DFT results

HSE06 hybrid DFT gives the Si(Ga) defect in wurtz-stannite AgCd2GaS4 (remark: further charges may be stable) a (0/+) CTL above the VBM of 2.19 eV and a (0/+) CTL below the CBM of 0.03 eV.
r2SCAN meta-GGA predicts that the neutral V(Nb) defect in SrNb4O11 (P6322, No. 182) (6g site at (0.64, 0, 0), under Nb-rich conditions) has an unrelaxed formation energy E_f of 19.58 eV and a change in total magnetization of 1 Bohr magnetons.
r2SCAN meta-GGA predicts that AgBSe2(102) (I-42d, No. 122) (terminated by Se over Ag2B2Se2) has a Δz of surface Se (positive away from the slab center) of 0.25 Å.
r²SCAN with HSE06 band edges gives the Cl(O) defect in kyanite-type Al2GeO5 (P-1, No. 2) (atomic position 2i: 0.05, 0.29, 0.06) an unpaired electron count at charge +1 of 0.00, an unpaired electron count at charge 0 of 1 and an unpaired electron count at charge -1 of 0.00.
r²SCAN+U predicts that the neutral V(O) defect in BiNiO3 (bismuth nickel oxide) (P-1, No. 2) (O-rich chemical potentials, position 2i, (x, y, z) = (0.14, 0.97, 0.75)) has a change in total magnetization of 0.0 Bohr magnetons.
r2SCAN meta-GGA gives Sc2Ni3Si(0001) (P63/mmc, No. 194) (terminated by 3 Ni over Sc and, on the other side, terminated by Sc over Si) an averaged surface energy E_surf of 1.95 J/m2 and a mean direction-averaged surface stress (tensile positive) of 1.5 N/m.
r²SCAN+rVV10 with HSE06 band edges gives Te on W's site in W3Te2Se4 (P-6m2) (site 1a at 0 0 0) (remark: further charges may be stable) a (+/2+) CTL above the VBM of 0.20 eV, a (+/2+) CTL below the CBM of 0.89 eV, a (0/+) CTL above the VBM of 0.46 eV, a (0/+) CTL below the CBM of 0.63 eV, a (-/0) CTL above the VBM of 0.84 eV and a (-/0) CTL below the CBM of 0.25 eV.
r²SCAN+rVV10 predicts that B1 lanthanum monosulphide(110) (terminated by LaS over LaS) has a work function of 2.14 eV. In the lab, LaS (phase not stated) shows a work function of 3.73 eV (1500 K, thermionic emission).